First-principles data

compound & symmetry & system & functional & remark & substitution energy [eV] \\
\hline
LiLa2FeO6 & R-3 & Ge substituting for Fe, 1 in 4 & HSE06 & not the ground state & 0.28 \\
TiNi2ZnAl4 & I4/mmm & Nb substituting for Ti, 1 in 4 & HSE06 & - & -0.33 \\
Ra$_{2}$ScCuO$_{4}$ & P4/mmm, #123 & Ti-on-Sc substitution, 1 in 4 & r²SCAN & - & 1.90 \\
Pd$_{12}$AgSn$_{3}$ & P4/mmm, #123 & Sb-on-Sn substitution (site 1 of 2), 1 in 6 & r2SCAN+SOC & doubtful: it includes the strain energy of another functional's geometry & 0.35 \\
spinel zinc gallium oxide & Fd-3m, #227 & Hf-on-Zn substitution, 1 in 8 & PBEsol & doubtful & -0.70 \\
beta-diarsenic tritelluride & R-3m, #166 & Si-on-As substitution, 1 in 14 & r2SCAN+D3(BJ) & - & 0.31 \\
In$_{3}$Ga$_{3}$PAs$_{5}$ & Pm, #6 & Zn-on-In substitution (next to 2 As and 2 P), 1 in 6 & r2SCAN+SOC & doubtful: it includes the strain energy of another functional's geometry & 0.63 \\
Ba$_{3}$Ga$_{2}$Al$_{3}$ & P6$_{3}$/mmc, #194 & K-on-Ba substitution (14-fold site), 1 in 12 & r²SCAN & - & 1.22 \\
GaSiTe$_{4}$ & I-4, #82 & I-on-Te substitution, 1 in 20 & r²SCAN & - & -0.67 \\
Pd$_{2}$Ge & I4/mmm, #139 & Zn-on-Ge substitution, 1 in 8 & r2SCAN+SOC & doubtful: it includes the strain energy of another functional's geometry & 0.15 \\
SrCu & P6$_{3}$/mmc, #194 & Zn-on-Cu substitution (site 2 of 2), 1 in 16 & PBEsol & - & -0.23 \\
trilead tetraoxide & Pbam, #55 & Br-on-O substitution (3-fold site), 1 in 16 & r2SCAN+rVV10 & doubtful: it includes the strain energy of another functional's geometry & 2.39 \\
TiSnTaSe$_{6}$ & P3m1, #156 & P-on-Se substitution (site 6 of 6), 1 in 24 & PET-MAD-S 1.6 (machine-learned potential) & doubtful: it includes the strain energy of another functional's geometry & 0.89 \\
Ga$_{6}$Al$_{2}$N$_{5}$P$_{3}$ & Pm, #6 & C-on-P substitution (site 1 of 3), 1 in 6 & WC & doubtful: it includes the strain energy of another functional's geometry & 1.43 \\
tetragonal VIr & - & Pt-on-vanadium substitution, 1 in 16 & r²SCAN & - & 0.25 \\
Zn7S3Se4 & R3m & P substituting for Se (site 2 of 4), 1 in 12 & r²SCAN & - & 2.02 \\
InAl$_{4}$BAs$_{6}$ & P3m1, #156 & Ti-on-In substitution, 1 in 4 & MACE-MPA-0 (machine-learned potential) & - & -0.31 \\
Nb$_{6}$MoCr & I4/mmm, #139 & Mn-on-Cr substitution, 1 in 4 & r²SCAN & - & -0.30 \\
MoAs2 & C2/m & Si substituting for Mo, 1 in 12 & MS0 & doubtful: it includes the strain energy of another functional's geometry & 3.29 \\
PbCdI4 & C2/m, #12 & indium-on-cadmium substitution, on 1 of 6 sublattice sites & rVV10 & - & 0.43 \\
Mg$_{4}$La$_{2}$PdAu & Amm2, #38 & Ni-on-Au substitution, 1 in 4 & HSE06 & doubtful: it includes the strain energy of another functional's geometry & 1.11 \\
fcc elemental rhodium & - & substitutional Si, 1 in 27 & PBEsol & - & -1.51 \\
L21 MnCo$_{2}$Al & - & Sb-on-Mn substitution, 1 in 8 & PBEsol & - & 0.72 \\
germanium disulphide & P4$_{2}$/nmc, #137 & Si-on-Ge substitution, 1 in 8 & LDA & doubtful: it includes the strain energy of another functional's geometry & -0.97 \\